At the r2SCAN level, antipolar orthorhombic (Pbca) ZrO2 with S on 6.25% of the anion sites (stress-free, Zr32O60S4 cell) (remark: not checked against measurements) shows a calculated band gap (counting any defect levels) of 2.8 eV.